Computed values

TPSS gives AsBaO<sub>6</sub>Sb (space group P312) (P = 16 GPa) a calculated energy band gap of 3.74 eV.

vdW-DF3-opt2 gives Sn3S3Se2Te (space group P3m1) an E<sub>form</sub> of -0.36 eV atom⁻¹.